Computed values

Formula	Functional	Remark	Mass density (ρ) [g/cm^3]	Young's modulus [GPa]	Average cation coordination number	Mean bond length [Å]	ΔEf [eV/atom]
amorphous Si72Al22Zr6 oxide	r²SCAN+rVV10	a learned potential made the glass	2.528	72.6	4.13	1.692	-3.02